Simulation summary

We ran CCSD(T) with measured sublimation enthalpies and rev-vdW-DF2's formation energy of the solid on the reaction 3 RhF6(g) + 17/6 Si3H8(g) → Rh3Si4(s) + 9/2 SiF4(g) + 34/3 H2(g) and found that its 298 K reaction enthalpy is -63.60 eV.
When a C atom (in C8H20N2Si; bonded to 2 H, N and C; C-N 1.49 Å, C-C 1.52 Å) of reacted SiH2(NEt2)2 (split into C8H21N2Si (on Mo) and H (on Mo)) on clean Mo(110) (surface concentration Γ = 0.65 nm⁻²) is calculated with r²SCAN+rVV10 (remark: other products may be lower), the carbon–hydrogen bond length is 1.09 angstrom and the height h above the top non-H atom of the adsorbate-free slab is 3.4 angstrom.
We ran optB86b-vdW on a heterobilayer of HfSSe over SnS2, stacked AbC BaC, with atomic planes Se, Hf, S from the bottom up in the upper layer (site order bottom to top, uppercase = anion, coherently strained layers) (remark: not checked against measurements) and found that its VBM relative to the vacuum level above is -5.888 eV and its energy of the conduction band bottom with the top-side vacuum level set to zero is -5.421 eV.
When a Ga atom (neighbours O at 1.83, 1.83, 1.86 and 1.92 Å; nearest metal Ga at 2.74 Å; 2.32 Å from the defect) at an O vacancy (charge +2; the missing O was bonded to 2 Ga and 1 Zn; nearest metals Ga at 2.3 Å, Zn at 2.4 Å, Ga at 2.6 Å, Ga at 3.5 Å and Ga at 3.6 Å) in amorphous In-Ga-Zn oxide (In:Ga:Zn = 1:4:1) is calculated with HSE06 ΔSCF on r²SCAN geometries (remark: not checked against measurements; a learned potential made the glass; without the cell's charged background, about 0.2 eV higher per unit of positive charge), the E_B(Ga 2p) − ⟨E_B(Ga 2p, defect-free film)⟩ is 0.41 eV.
We ran LC-ωPBE-D3(BJ)/SMD//B3LYP-D4 on the wet-chemical step in which aqueous OH⁻ breaks the Si-Cl bond on post-halogen-etch silicon (modeled as the cluster Si(SiH3)3-Cl) (6 additional explicit water molecules, 1 M etchant, direct pathway without adduct formation) (remark: this method missed its lab check; no saddle was found, so a constrained structure stands in for it) and found that its ΔG‡ relative to separated reactants (Si-O forming, Si-Cl breaking, H transfer, 25 °C) is 28.1 kJ/mol.
We ran LAK on r²SCAN geometries on GaSb (F-43m) with Sn on 6.25% of the Ga sites (1.1×10²¹ cm⁻³) (periodic array of neutral dopants, at the undoped r2SCAN+rVV10 lattice, no spin-orbit coupling) (remark: the same calculation in HSE06 missed its lab check) and found that its calculated ΔE_g on doping (host-like band edges) is -0.031 eV.
We ran LAK on r²SCAN geometries on an O atom (bonded to 2 In and 1 Ga; 3.06 Å from the defect) at an O vacancy holding one H (charge +1; as H on metal; the missing O was bonded to 2 In and 1 Ga; nearest metals Ga at 1.7 Å, In at 2.2 Å, In at 2.3 Å, Ga at 3.0 Å and Zn at 3.1 Å) in amorphous InGaZnO4 with a low mass density of 4.75 g cm⁻³ (remark: such values missed their lab check; a learned potential made the glass) and found that its electric quadrupole coupling constant C_Q of the O-17 nucleus is 5.00 MHz.
We ran optB88-vdW//rev-vdW-DF2 on the reaction 8 Ti(CH3)Cl3(g) + SiCl4(g) + 4 H2(g) → TiSi(s) + 7 TiCl4(g) + 8 CH4(g) (remark: this method missed its lab check, putting depositions too far uphill) and found that its ZPE-uncorrected reaction energy (electronic energies only) is -8.39 eV, its reaction free energy at 200 °C with each gas at 1 bar is -7.91 eV, its reaction free energy at 300 °C with each gas at 1 bar is -7.97 eV and its reaction free energy at 400 °C with each gas at 1 bar is -7.99 eV.
We ran r²SCAN+rVV10//rev-vdW-DF2 on Ir(CH2CHCH2)(CO)3* → Ir(CH2CCH2)(CO)3* + H* on Ir(211) precovered with 7.7 O/nm² (surface cell area 1.82 nm²) (remark: the same calculation in rev-vdW-DF2 missed its lab check on clean surfaces' barriers; the barrier may be too high, as the path starts above the reactants' lowest state) and found that its apparent activation barrier, referenced to the gas-phase reactant is -2.33 eV and its coverage-induced shift of the transition-state energy from its clean-surface value, both relative to the gas phase is 2.37 eV.
We ran r²SCAN + one-dimensional multiphonon theory with HSE06 coupling on a missing O atom next to a N dopant on an O site in monoclinic gallium oxide (O sites with 3 Ga ligands, mean bond length 1.91 Å, and 4 Ga ligands, mean bond length 2.01 Å, net spin moment 1 μB when the charge is 0 and 0 μB when it is -1, metastable geometry at charge -1) (remark: one charge is never the lowest (negative U); the host also self-traps holes; other routes probably dominate; such values missed their lab check badly, and real capture can be far faster) and found that its σ_p(T = 300 K) for direct multiphonon capture of a hole at a defect of charge -1 is 2.7e-17 cm².
When the reaction W(CH3)6(g) + 12 O3(g) → W(s) + 6 CO2(g) + 9 H2(g) + 12 O2(g) is calculated with optB88-vdW//rev-vdW-DF2 (remark: this method missed its lab check, putting depositions too far uphill), the ZPE-uncorrected reaction energy (electronic energies only) is -40.76 eV, the reaction free energy at 200 °C with each gas at 1 bar is -50.47 eV, the reaction free energy at 300 °C with each gas at 1 bar is -52.24 eV and the reaction free energy at 400 °C with each gas at 1 bar is -53.99 eV.
When the reaction O-Zr(NEtMe)3* + H2O → O-Zr(NEtMe)2(OH)* + HNEtMe (co-reactant's ligand exchange; following O-H* + Zr(NEtMe)4 → O-Zr(NEtMe)3* + HNEtMe; the grafted Zr is bonded to one O and one OH of the surface) on a-Ta2O5 with 4.7 OH/nm² (1.27 nm² surface cell) is calculated with ωB97M-V//r²SCAN+rVV10 (remark: not checked against measurements; one patch of a glass that a learned potential made; other bonds change too), the net reaction energy including product desorption, from separated reactants to separated products is -0.26 eV, the energy of the adsorbed products relative to the separated reactants, before desorption is -1.31 eV and the product desorption energy is 1.06 eV.